Calculated properties

Formula	Functional	Minimum Ir-Ir bond length between adsorbate and surface [Å]	Shortest C–Ir bond length between adsorbate and surface [Å]	Shortest H–Ir bond length between adsorbate and surface [Å]	Longest intra-adsorbate C-C bond length [Å]	Longest intra-adsorbate Ir-C bond length [Å]	r(C–H) within the adsorbate [Å]
Ir(CH$_{2}$CHCH$_{2}$)$_{3}$ on the (211) surface of iridium	rev-vdW-DF2	2.72	2.09	1.90	1.50	2.27	1.18